Simulation summary

Compound & System & Method & Remark & Result \\
\hline
clean Ru(0001) & Si(NCO)4 adsorbed on a full inhibitor layer of (dimethylamino)trimethylsilane (bound by SiMe3(NMe2) → SiC5H14N* + ½ H2; 1.9 per nm²), 1.57 nm² cell & r²SCAN+rVV10 & - & nearest-neighbor distance from the molecule's C to inhibitor H 2.69 Å; height of the precursor Si atom above the topmost heavy atom of the undisturbed layer 2.4 Å; net Bader charge of the adsorbed molecule -0.04 e \\
clean Cu(111) & bis(ethylcyclopentadienyl)ruthenium adsorbed on a full inhibitor layer of butanoic acid (bound by nPrCOOH → C4H7O2* + ½ H2; 6.1 per nm²), less one molecule per cell,, 1.48 nm² cell & r²SCAN+rVV10 & the inhibitors move aside, over an unknown barrier & nearest-neighbor distance from the molecule's C to inhibitor H 2.65 Å; height of the precursor Ru atom above the topmost heavy atom of the undisturbed layer 2.9 Å; net Bader charge of the adsorbed molecule 0.01 e \\
methylated a-SiO2 slab modeling SiOCH, bearing 2.8 Si-CH3 groups and 1.4 OH groups per nm² & bis(ethylcyclopentadienyl)ruthenium adsorbed on a full inhibitor layer of (3-aminopropyl)triethoxysilane (bound by APTES + H* → SiC7H18NO2* + C2H6O; 0.7 per nm²), 1.45 nm² cell & r²SCAN+rVV10 & one patch of a glass that a learned potential made; the slab may have a lower form & nearest-neighbor distance from the molecule's C to inhibitor H 2.70 Å; height of the precursor Ru atom above the topmost heavy atom of the undisturbed layer -0.8 Å; net Bader charge of the adsorbed molecule 0.01 e \\
clean Mo(110) & (cyclopentadienyl)indium adsorbed on a full inhibitor layer of aniline (bound by aniline → C6H6N* + ½ H2; 2.6 per nm²), 1.54 nm² cell & r²SCAN+rVV10 & - & nearest-neighbor distance from the molecule's C to inhibitor H 2.74 Å; height of the precursor In atom above the topmost heavy atom of the undisturbed layer 5.1 Å; net Bader charge of the adsorbed molecule 0.02 e \\